According to transition-state theory on RPBE//r2SCAN+rVV10, the reaction O-AlEt2* + NH3 → O-AlEt(NH2)* + C2H6 (co-reactant's ligand exchange; following O-H* + AlEt3 → O-AlEt2* + C2H6; the grafted Al is bonded to one O and one OH of the surface) on silanol-terminated SiO2(101) in the α-cristobalite structure, α_OH = 4.9 OH/nm² (single silanols only) (1.63 nm² simulation cell) (remark: r2SCAN+rVV10 missed its lab check on barriers) has a log10 of the rate constant of crossing the barrier in s⁻¹ (from the adsorbed state, 400 °C) of 6.0.
At the RPBE//rev-vdW-DF2 level, the cyclo[CCCCHCH(O)CH] surface species on molybdenum (110) (remark: the same calculation in rev-vdW-DF2 missed its lab check; some starts fell apart, so it may be short-lived) shows a formation energy (against H2O(g), CH4(g) and H2(g)) of 8.28 eV.
At the RPBE//rev-vdW-DF2 level, CHC* dissociation to C2* + H* at the (111) surface of rhodium (remark: not checked against measurements) shows a reaction energy (each species adsorbed separately) of 0.59 eV.
At the r2SCAN+rVV10//rev-vdW-DF2 level, the reaction Ru(CH2CHCHCH2)(CO)3(g) + 4 (CH3)2NNH2(g) → Ru(s) + 4 CH3NCH2(g) + 4 HCN(g) + 3 CO(g) + 7 H2(g) (remark: this method missed its lab check, putting depositions too far uphill) shows an electronic reaction energy of 10.98 eV, a reaction free energy with each gas at 1 bar (200 °C) of -0.09 eV, a reaction free energy with each gas at 1 bar (300 °C) of -1.95 eV and a reaction free energy with each gas at 1 bar (400 °C) of -3.83 eV.
According to harmonic transition-state theory on RPBE//rev-vdW-DF2, the reaction cyclo[CH(CH2CH3)CH2CH2CH2CH2]* → cyclo[C(CH2CH3)CH2CH2CH2CH2]* + H* on Al/Ni-terminated NiAl(110) (remark: the barrier may be too low, as DFT didn't follow the whole path) has a log10 of the backward rate constant in s⁻¹ (300 °C, per site at unit coverages) of 9.9 and a log10 of the reaction probability per collision from the gas (300 °C) of -20.5.
According to HSE06-D3(BJ)//r2SCAN+rVV10, the reaction N-H* + SiH2I2 → N-SiH2I* + HI on non-crystalline Si3N4 with 4.3 surface NH2 and 4.3 surface NH per square nanometer (1.16 nm² periodic slab model) (remark: not checked against measurements; its edge-sharing tetrahedra may be unusually reactive; one patch of a glass that a learned potential made; the slab has a lower form) has a reaction energy (from the separated reactants to the separated products) of -0.43 eV.
At the ωB97M-V//ωB97X-D3(BJ) level, dissociative electron attachment to gas-phase FeCl(CO)3 producing FeCl(CO)2⁻ and CO (remark: not checked against measurements; the double hybrid and the other functionals disagree; a ground state's spin is unsure; spin-contaminated) shows a thermochemical threshold energy at 0 K of -1.31 eV.
At the HISS level, Os_Zr in monoclinic zirconia (P2_1/c) (total magnetic moment 2 μB for q = 0 and 1 μB for q = -1) (remark: such barriers missed their lab check, and real ones can be far lower) shows a classical capture barrier from the configuration-coordinate curves (electron capture at charge 0) of 0.36 eV and a Marcus capture barrier (electron capture at charge 0) of 0.33 eV.
At the r2SCAN+rVV10 level, pyridine adsorbed on chlorinated monoclinic HfO2(-111), with 2.3 terminal Cl and 6.9 bridging Cl per nm² (molecularly adsorbed at 0.76 per nm²) shows a net Bader charge on the adsorbate of 0.03 e and a vacuum level shift on adsorption of -0.71 eV.
According to r2SCAN+rVV10, the reaction Si-N + NH3 → Si-NH2 + H-N of one molecule with one Si-N bond in hydrogenated silicon-rich silicon nitride (SRN, a-SiN:H, H atomic fraction 13%) represented by Si52N56H16 (at one 1.83 Å bond picked for a low product, with the attacked Si bonded to 3 N and 1 Si, and the leaving N to 3 Si at angles of 114° and 125° to the bond) (remark: not checked against measurements; the glass is a bond-switching model) has an energy of the molecule beside the bond before it reacts (relative to the free gas and the empty glass) of -0.59 eV.
According to r2SCAN+rVV10, the reaction H2S(g) → SH* + H* (dissociative adsorption; SH goes to the In atom and H to the P atom) at the two atoms of one dimer (bare In and bare P) on pristine mixed-dimer-terminated InP(001)-2×4 (2.77 nm² simulation cell) has a zero-point correction to the activation barrier (from the adsorbed state) of -0.08 eV, a zero-point correction to the transition-state energy (relative to the separated reactants) of -0.04 eV, a zero-point correction to the adsorption energy before reaction of 0.04 eV and a zero-point correction to the reaction energy (from the separated reactants to the product) of 0.04 eV.
At the LAK on r2SCAN geometries level, SiGe (space group F-43m) doped with 3.7×10²⁰ cm⁻³ P occupying 1.56% of the Si sublattice (long-range-ordered alloy, regularly spaced neutral dopants, constrained to the pristine r2SCAN cell, no SO coupling) (remark: the same calculation in HSE06 missed its lab check) shows a Fermi level above the valence band edge of 1.227 eV, an optical effective mass of the electrons of 0.354 m_e and a unscreened plasma energy of 1.19 eV.
At the rev-vdW-DF2 level, B–O bond scission of BO* to B* + O* over the Ni/Si termination of NiSi(111) (remark: the barrier may be too low, as DFT didn't follow the whole path) shows a B-O distance in the transition state (breaking bond) of 2.79 Å, a magnitude of the transition state's imaginary frequency (rigid slab) of 36 cm-1, a net Bader charge on the adsorbate in the transition state of -2.16 e and a zero-point correction to the forward barrier of -0.03 eV.
According to r2SCAN+rVV10//rev-vdW-DF2, the surface reaction cyclo[C(CH2CH3)(SiCl2)CHCHCHCH]* → cyclo[C(CH2CH3)(SiCl)CHCHCHCH]* + Cl* on a δ-Ni2Si(100) surface terminated by Ni (axes chosen so that b < a < c) (remark: the same calculation in rev-vdW-DF2 missed its lab check) has an activation barrier from the adsorbed reactant of 0.33 eV.
At the B2GP-PLYP-D3(BJ)//ωB97X-D3(BJ) level, the gas-phase dissociation TeH(OSiMe3) → TeH + OSiMe3 (remark: not checked against measurements) shows a bond dissociation energy at 0 K of 2.70 eV.
According to DD-PBE0 on HSE06 geometries, the (N_O–Sn_Ga) defect complex in InGaZnO4 (IGZO) (P2/m) (Ga and Zn ordered in rows, charge +1, spin 1/2, on the O site with 2 Ga and 2 Zn at a mean 2.03 Å, about C1 symmetry, nucleus: O with 1 Zn at 1.99 Å and 3 In at 2.16 to 2.17 Å, 2.89 Å from the atom with the most spin) has an isotropic ¹⁷O hyperfine coupling a of -9.57 MHz, an axial ¹⁷O hyperfine coupling b (A∥ = a + 2b) of -5.37 MHz, a quadrupole coupling eQVzz/h of ¹⁷O of 0.46 MHz and a net spin on the atom (in its Voronoi cell) of 0.029 electrons.
At the r2SCAN + spin-orbit coupling level, AuTe2Cl (Cmcm) (r2SCAN structure, axes a < c < b) (remark: without dispersion, so weakly bound layers or chains may lie too far apart; its Fermi surface is small, so slight doping could change this greatly) shows a ballistic conductance per area (across the (111) plane) of 0.0531 ×10¹⁵ S/m².
At the r2SCAN+rVV10 level, Rh/1H-MoSe2 monolayer with one upper-face Se monovacancy (one Rh atom, no substrate) (adatom binding site reached from the lower side) shows a Bader charge of Rh of 0.11 e, a Hirshfeld moment of Rh of 0.70 μB, a net spin moment of 1 μB, a shortest Rh-Se distance of 2.34 Å and a shortest Rh-Mo distance of 2.76 Å.
At the r2SCAN+rVV10 level, free-standing 2H-MoTe2 monolayer with I at the Te site shows a most stable charge with Fermi level in mid gap of 1 e.
At the ωB97M-V//ωB97X-D3(BJ) level, gas-phase fragmentation of the SiF3Cl⁻ anion to SiF3⁻ and atomic chlorine (remark: not checked against measurements) shows a dissociation energy at 0 K of 2.65 eV.
At the RPBE//rev-vdW-DF2 level, an adlayer of NH2 on the Si-terminated (10-12) surface of TaSi2 (periodic surface cell of 1.53 square nanometres) (remark: not checked against measurements; the surface itself rearranges) shows a mean formation energy per adsorbate (5.9 per nm², against NH3(g) and H2(g)) of -0.41 eV, a mean formation energy per adsorbate (7.9 per nm², against NH3(g) and H2(g)) of -0.34 eV, a mean formation energy per adsorbate (9.8 per nm², against NH3(g) and H2(g)) of -0.16 eV, a mean formation energy per adsorbate (11.8 per nm², against NH3(g) and H2(g)) of -0.02 eV and a mean formation energy per adsorbate (15.7 per nm², against NH3(g) and H2(g)) of 0.27 eV.
According to scalar-relativistic r2SCAN, an isolated system of one neutral yttrium atom and one neutral technetium atom (most stable electronic state found) has a highest occupied orbital energy (1.3 Å apart) of -4.36 eV, a highest occupied orbital energy (1.4 Å apart) of -3.62 eV, a highest occupied orbital energy (1.5 Å apart) of -3.10 eV, a highest occupied orbital energy (1.6 Å apart) of -2.75 eV, a highest occupied orbital energy (1.8 Å apart) of -3.41 eV and a highest occupied orbital energy (2 Å apart) of -3.33 eV.
At the transition-state theory on ωB97M(2)//PBE0-D3(BJ) level, the gas-phase reaction GaMe3 + HF → GaMe2F + CH4 (remark: not checked against measurements; the barrier from the reactants' complex may be much higher) shows a log10 of the rate per molecule in s⁻¹ under 100 Pa of the co-reactant (200 °C) of 0.9, a log10 of the rate per molecule in s⁻¹ under 100 Pa of the co-reactant (300 °C) of 1.3 and a log10 of the rate per molecule in s⁻¹ under 100 Pa of the co-reactant (400 °C) of 1.6.
At the scalar-relativistic ωB97M-V level, an isolated system of one neutral rhodium atom and one neutral lead atom (most stable electronic state found, E = 0 for the dissociated atoms) (remark: not checked against measurements) shows an interaction energy (0.4 Å apart) of 8234.4 eV, an interaction energy (0.45 Å apart) of 5751.3 eV, an interaction energy (0.5 Å apart) of 4144.1 eV, an interaction energy (0.6 Å apart) of 2307.7 eV, an interaction energy (0.7 Å apart) of 1335.8 eV and an interaction energy (0.8 Å apart) of 790.1 eV.